Simulation summary

formula & system & method & remark & forward barrier [eV] & reverse barrier [eV] & reaction energy (final less initial state) [eV] \\
\hline
a C dangling bond (backed by three Si) near the interface of SiO2 on the polar faces of 4H-SiC & 0.8 Å into the 4H-SiC from interface 2, the C face, (000-1), of 4H-SiC against SiO2, total charge 0, reaction: C• + H2O → C-OH + H & r2SCAN+rVV10 & one path at one site in one model; not checked against measurements & 2.32 & 0.70 & 1.62 \\